hydrogen–tantalum neutral-atom pair in isolation, lowest electronic state found, spin-unrestricted; scalar-relativistic MP2 (remark: unlike r2SCAN's); number of excess majority-spin electrons at a distance of 1.3 Å 2; number of excess majority-spin electrons at a distance of 1.4 Å 2
scandium–manganese neutral-atom pair in isolation, lowest electronic state found, spin-unrestricted; scalar-relativistic ωB97M-V (remark: unlike r2SCAN's); number of excess majority-spin electrons at a distance of 1.3 Å 0.00
zirconium–lead neutral-atom pair in isolation, lowest electronic state found, spin-unrestricted; scalar-relativistic LDA (remark: unlike r2SCAN's); number of excess majority-spin electrons at a distance of 0.4 Å 2; number of excess majority-spin electrons at a distance of 1.8 Å 0.00; number of excess majority-spin electrons at a distance of 2 Å 0.00; number of excess majority-spin electrons at a distance of 2.4 Å 0.00; number of excess majority-spin electrons at a distance of 2.6 Å 0.00
lithium–thallium neutral-atom pair in isolation, lowest electronic state found, spin-unrestricted; scalar-relativistic r²SCAN; number of excess majority-spin electrons at a distance of 1.5 Å 2; number of excess majority-spin electrons at a distance of 1.6 Å 2; number of excess majority-spin electrons at a distance of 1.8 Å 2; number of excess majority-spin electrons at a distance of 2 Å 2; number of excess majority-spin electrons at a distance of 2.2 Å 2; number of excess majority-spin electrons at a distance of 2.4 Å 2
arsenic–thallium neutral-atom pair in isolation, lowest electronic state found, spin-unrestricted; scalar-relativistic r²SCAN (remark: spin-contaminated, so the true ground state's may differ); number of excess majority-spin electrons at a distance of 0.4 Å 0.00
nickel–bismuth neutral-atom pair in isolation, lowest electronic state found, spin-unrestricted; scalar-relativistic MP2 (remark: unlike r2SCAN's); number of excess majority-spin electrons at a distance of 1.2 Å 3; number of excess majority-spin electrons at a distance of 1.5 Å 1
calcium–thallium neutral-atom pair in isolation, lowest electronic state found, spin-unrestricted; scalar-relativistic Hartree-Fock (remark: unlike r2SCAN's); number of excess majority-spin electrons at a distance of 0.45 Å 3; number of excess majority-spin electrons at a distance of 1.2 Å 3; number of excess majority-spin electrons at a distance of 1.3 Å 3
palladium–gold neutral-atom pair in isolation, lowest electronic state found, spin-unrestricted; scalar-relativistic LDA (remark: unlike r2SCAN's); number of excess majority-spin electrons at a distance of 0.45 Å 3
silicon–silver neutral-atom pair in isolation, lowest electronic state found, spin-unrestricted; scalar-relativistic Hartree-Fock (remark: unlike r2SCAN's); number of excess majority-spin electrons at a distance of 1.6 Å 3; number of excess majority-spin electrons at a distance of 1.8 Å 3; number of excess majority-spin electrons at a distance of 2 Å 3; number of excess majority-spin electrons at a distance of 2.2 Å 3
lanthanum–lutetium neutral-atom pair in isolation, lowest electronic state found, spin-unrestricted; scalar-relativistic r²SCAN (remark: spin-contaminated, so the true ground state's may differ); number of excess majority-spin electrons at a distance of 0.6 Å 0.00; number of excess majority-spin electrons at a distance of 0.7 Å 0.00
copper–gallium neutral-atom pair in isolation, lowest electronic state found, spin-unrestricted; scalar-relativistic r²SCAN; number of excess majority-spin electrons at a distance of 0.25 Å 2; number of excess majority-spin electrons at a distance of 0.3 Å 2; number of excess majority-spin electrons at a distance of 0.35 Å 2; number of excess majority-spin electrons at a distance of 0.4 Å 2; number of excess majority-spin electrons at a distance of 0.45 Å 2; number of excess majority-spin electrons at a distance of 0.5 Å 2
an isolated pair of neutral Ne and Ti atoms, lowest electronic state found, spin-unrestricted; scalar-relativistic r²SCAN (remark: spin-contaminated, so the true ground state's may differ); number of excess majority-spin electrons at a distance of 0.2 Å 0.00; number of excess majority-spin electrons at a distance of 0.45 Å 0.00; number of excess majority-spin electrons at a distance of 1.6 Å 2
an isolated pair of neutral Cr and Cs atoms, lowest electronic state found, spin-unrestricted; scalar-relativistic r²SCAN; number of excess majority-spin electrons at a distance of 1.4 Å 3; number of excess majority-spin electrons at a distance of 1.5 Å 3; number of excess majority-spin electrons at a distance of 1.6 Å 3; number of excess majority-spin electrons at a distance of 1.8 Å 5; number of excess majority-spin electrons at a distance of 2 Å 5; number of excess majority-spin electrons at a distance of 2.2 Å 5
technetium–mercury neutral-atom pair in isolation, lowest electronic state found, spin-unrestricted; scalar-relativistic r²SCAN; number of excess majority-spin electrons at a distance of 0.4 Å 3; number of excess majority-spin electrons at a distance of 0.5 Å 1; number of excess majority-spin electrons at a distance of 0.6 Å 1; number of excess majority-spin electrons at a distance of 0.7 Å 1; number of excess majority-spin electrons at a distance of 0.8 Å 3; number of excess majority-spin electrons at a distance of 0.9 Å 3
cesium–mercury neutral-atom pair in isolation, lowest electronic state found, spin-unrestricted; scalar-relativistic r²SCAN; number of excess majority-spin electrons at a distance of 2.6 Å 1; number of excess majority-spin electrons at a distance of 2.8 Å 1; number of excess majority-spin electrons at a distance of 3 Å 1; number of excess majority-spin electrons at a distance of 3.25 Å 1; number of excess majority-spin electrons at a distance of 3.5 Å 1; number of excess majority-spin electrons at a distance of 3.75 Å 1
copper–cadmium neutral-atom pair in isolation, lowest electronic state found, spin-unrestricted; scalar-relativistic r²SCAN; number of excess majority-spin electrons at a distance of 2.2 Å 1; number of excess majority-spin electrons at a distance of 2.4 Å 1